DFT results

Compound & Space group & Case & Theory & Remark & Substitution energy [eV] \\
\hline
C11b molybdenum digermanide & - & Re$_\text{Ge}$ center, sublattice concentration 1/18 & OFR2 & doubtful: it includes the strain energy of another functional's geometry & 2.8 \\
SrSi2-type barium disilicide & - & Sc$_\text{Ba}$ center, sublattice concentration 1/8 & hybrid DFT (HSE06) & doubtful: it includes the strain energy of another functional's geometry & 1.3 \\
ScPtGa & Pnma, no. 62 & Zr$_\text{Sc}$ center, sublattice concentration 1/8 & OFR2 & doubtful: it includes the strain energy of another functional's geometry & 0.4 \\
In$_{5}$Ga$_{2}$P$_{3}$Sb$_{4}$ & Cm, no. 8 & Hg$_\text{In}$ center (site 3 of 5), sublattice concentration 1/15 & DFT (LDA) & doubtful: it includes the strain energy of another functional's geometry & 0.4 \\